| compound | symmetry | case | method | remark | substitution energy E_sub [eV] |
|---|---|---|---|---|---|
| In7GaTe4Se4 | Pm | P substituting for Te (site 1 of 4), 1 in 8 | DFT-LDA | doubtful: it includes the strain energy of another functional's geometry | 1.1 |
| ZrGaAl2 | I4/mmm | Zn substituting for Ga, 1 in 9 | GGA-PBEsol | doubtful | 0.7 |
| trigonal ordered Sc0.5Al0.5N | P3m1 | In dopant on an Al site (site 1 of 2), 1 in 8 | SevenNet-0 (machine-learned potential) | - | 2.9 |
| MgCdSi2P4 | I-4 | Ge substituting for Si (site 1 of 2), 1 in 8 | rSCAN | doubtful: it includes the strain energy of another functional's geometry | 0.5 |
| inverse Heusler Mn2CoGa | F-43m | Al dopant on a Co site, 1 in 8 | PET-OMat-S (machine-learned potential) | - | 0.4 |
| rhombohedral Cr2AlC (chromium aluminum carbide) | R3m | vanadium dopant on a Cr site (site 2 of 2), 1 in 14 | MACE-MPA-0 (machine-learned potential) | - | -0.7 |
| tetragonal Ba2OTe | P4/nmm | P dopant on an O site, 1 in 8 | GGA-PBEsol | - | 5.8 |
| rhombohedral Al4Zr2C5 | R-3m | Mo dopant on a Zr site, 1 in 6 | DFT-LDA | doubtful: it includes the strain energy of another functional's geometry | 2.1 |
| In7P3As3Sb | Imm2 | Te substituting for P (site 2 of 3), 1 in 6 | GGA-PBEsol | - | 0.5 |
| hexagonal Ca5Ir3O12 | P-62m | In dopant on an Ir site, 1 in 6 | vdW-DF-cx | doubtful: it includes the strain energy of another functional's geometry | -0.7 |
| 1T-palladium ditelluride | - | Al dopant on a Pd site, 1 in 9 | AM05 | doubtful: it includes the strain energy of another functional's geometry | 0.4 |
| tetragonal V5RuGe2 | P-4m2 | Pd dopant on a Ru site, 1 in 4 | MACE-MPA-0 (machine-learned potential) | - | 0.5 |
| tetragonal YGaAl6N8 | P-42m | Ba dopant on an Y site, 1 in 4 | PET-OMat-S (machine-learned potential) | - | 5.6 |
| tetragonal CsMnF4 | P4/n | Cd dopant on a Mn site, 1 in 4 | r²SCAN | - | 2.5 |
| orthorhombic Sn2GeSi9 | Pmm2 | P dopant on a Si site (site 4 of 9), 1 in 36 | optB86b-vdW | doubtful: it includes the strain energy of another functional's geometry | 0.2 |
| tetragonal MgWRh6 | P4/mmm | Al dopant on a Mg site, 1 in 4 | rev-vdW-DF2 | doubtful: it includes the strain energy of another functional's geometry | -1.3 |
| monoclinic Na5PuO6 | C2/m | P dopant on an O site (site 1 of 2), 1 in 18 | SevenNet-0 (machine-learned potential) | - | 5.9 |
| orthorhombic ordered BaSe0.5Te0.5 | Pmmn | S dopant on a Se site, 1 in 8 | r²SCAN+SOC | doubtful: it includes the strain energy of another functional's geometry | 0.0 |
| orthorhombic PbSn2HgTe4 | Pmmm | Sb dopant on a Sn site, 1 in 8 | r²SCAN | doubtful: the cells may differ in a second way, such as a distortion that only some of them made, so their differences needn't come from the stated change | 0.5 |
| defect stannite zinc gallium selenide | - | Si dopant on a Ga site, 1 in 10 | optB88-vdW | doubtful: it includes the strain energy of another functional's geometry | 1.8 |
| triclinic Hf3Nb4C2N5 | P1 | Se dopant on a N site (site 3 of 5), 1 in 10 | SevenNet-0 (machine-learned potential) | - | 3.6 |
| orthorhombic Hf2MoPtSi2 | Pmc21 | Ge dopant on a Si site (site 1 of 2), 1 in 8 | PET-OMat-S (machine-learned potential) | - | 0.5 |
| hexagonal ditungsten trinitride | - | B dopant on a N site (3-fold site), 1 in 24 | rVV10 | - | -3.7 |
| nine-layer rhombohedral barium ruthenate | - | Na dopant on a Ba site (site 2 of 2), 1 in 6 | PET-OMat-S (machine-learned potential) | - | 2.9 |
| monoclinic Hf4Ti2Al3C3 | C2/c | Ge dopant on a C site (site 2 of 2), 1 in 6 | HSE | - | 3.5 |
| monoclinic ZrPtSe4 | C2/m | P dopant on a Se site (next to 3 Pt), 1 in 24 | r²SCAN | doubtful: it includes the strain energy of another functional's geometry | 0.7 |
| Y4RuIr | C2/c | Au substituting for Ir, 1 in 4 | MS0 | doubtful: it includes the strain energy of another functional's geometry | -0.2 |
| rhombohedral Cr3PtN | R-3m | O dopant on a N site, 1 in 7 | GGA-PBEsol | doubtful | -0.8 |
| triclinic Hf3Zr4CN6 | P1 | B dopant on a N site (site 1 of 6), 1 in 12 | GGA-PBEsol | - | 2.3 |
| monoclinic TiSTe | P2/m | I dopant on a Te site, 1 in 8 | r²SCAN+D3(BJ) | - | -0.5 |
| Ca3ZnN | Pm-3m | O substituting for N, 1 in 8 | GAM | doubtful: it includes the strain energy of another functional's geometry | -3.9 |
| alpha′-gallium(III) sulfide | Cc | Ta dopant on a Ga site (site 2 of 2), 1 in 12 | HSE | doubtful: it includes the strain energy of another functional's geometry | 1.4 |